Computed values

We ran mTASK on MgNiTh2N4 (space group Pmm2) (+4.5% shear strain between [001] and [100]) and found that its DOS within ~0.2 eV of E_F is 0.144 states/eV per atom.
When Hf2NbTe2 (space group #139) is calculated with rVV10, the frequency of the lowest Γ-point optical mode (negative values denote imaginary frequencies) is 50.69 1/cm.
When Rh4As4Se3S (space group R3) is calculated with LDA (remark: doubtful: it includes the strain energy of another functional's geometry), the formation energy referenced to the P213 phases of RhAsS and RhAsSe is 9.125 meV per atom.
When FeGaInMn (space group #47) is calculated with HSE06 (remark: without LO-TO splitting), the top zone-centre optical mode is 206 1/cm.
When Nb5W3 (space group R32) is calculated with HSE06, the bulk modulus K is 225 GPa.
When AgAu6Li (space group #65) (uniaxial strain ∥ [010]: +1.5%) is calculated with r2SCAN+SOC, the cell volume per atom is 17 Å³ per atom.
We ran GW (G0W0@PBE) on ordered Na0.5Cs0.5LaTe2 (space group #10) and found that its calculated energy band gap is 2.3 eV.
When ordered In0.75Ga0.25Se0.5S0.5 (space group #160) (+1% equibiaxial strain in (0001)) is calculated with PBEsol+D3, the cell volume per atom is 26 Å³ per atom.